1. CH₃CH(CH₂)CH₃ adsorbed on Al/Ru-terminated RuAl(110), lateral cell area: 1.01 nm²: RPBE//rev-vdW-DF2 (remark: not checked against measurements) mean formation energy per adsorbate (1.0 per nm², against CH4(g) and H2(g)) 3.31 eV, mean formation energy per adsorbate (2.0 per nm², against CH4(g) and H2(g)) 3.36 eV, mean formation energy per adsorbate (3.0 per nm², against CH4(g) and H2(g)) 3.47 eV, mean formation energy per adsorbate (3.9 per nm², against CH4(g) and H2(g)) 3.65 eV, mean formation energy per adsorbate (4.9 per nm², against CH4(g) and H2(g)) 4.11 eV
2. an adlayer of atomic H on Al/Cu-terminated η2-CuAl(001) (axes b < c < a), 1.23 nm² cell: RPBE//rev-vdW-DF2 (remark: not checked against measurements; lies above a mixture of thinner and denser layers in rev-vdW-DF2) mean formation energy per adsorbate (10.6 per nm², against H2(g)) 0.12 eV
3. atomic zirconium adsorbed on ZrAl₃(110) (D0_23 structure, Al termination), lateral cell area: 1.47 nm²: RPBE//rev-vdW-DF2 (remark: not checked against measurements; lies above a mixture of thinner and denser layers in rev-vdW-DF2) mean formation energy per adsorbate (2.7 per nm², against Zr(s)) 0.24 eV, mean formation energy per adsorbate (4.1 per nm², against Zr(s)) 0.16 eV, mean formation energy per adsorbate (5.4 per nm², against Zr(s)) 0.15 eV, mean formation energy per adsorbate (6.8 per nm², against Zr(s)) 0.14 eV, mean formation energy per adsorbate (8.2 per nm², against Zr(s)) 0.08 eV
4. adsorbed layer of F atoms on Al-terminated NiAl(100), lateral cell area: 1.0 nm²: r2SCAN+rVV10//rev-vdW-DF2 (remark: not checked against measurements) mean formation energy per adsorbate (1.0 per nm², against F2(g)) -5.11 eV, mean formation energy per adsorbate (4.0 per nm², against F2(g)) -5.03 eV, mean formation energy per adsorbate (6.0 per nm², against F2(g)) -5.03 eV, mean formation energy per adsorbate (8.0 per nm², against F2(g)) -4.99 eV, mean formation energy per adsorbate (10.0 per nm², against F2(g)) -4.98 eV, mean formation energy per adsorbate (12.1 per nm², against F2(g)) -4.94 eV
5. adlayer of Cp on Mo/Si-terminated tetragonal MoSi2(110), lateral cell area: 1.61 nm²: r2SCAN+rVV10//rev-vdW-DF2 (remark: not checked against measurements) mean formation energy per adsorbate (4.3 per nm², against CH4(g) and H2(g)) 6.27 eV
6. an adlayer of CH2CHCH2 on Ir(100), 1.19 nm² cell: optB88-vdW//rev-vdW-DF2 (remark: a forced packing, past saturation) mean formation energy per adsorbate (6.7 per nm², against CH4(g) and H2(g)) 2.62 eV
7. P/θ-CuAl₂(101) (Al/Cu-terminated), atomic adlayer, lateral cell area: 1.41 nm²: optB88-vdW//rev-vdW-DF2 (remark: not checked against measurements; the surface itself rearranges; may be far too high, as forms that rebuild the surface were set aside) mean formation energy per adsorbate (10.7 per nm², against PH3(g) and H2(g)) -0.64 eV, mean formation energy per adsorbate (12.8 per nm², against PH3(g) and H2(g)) -0.55 eV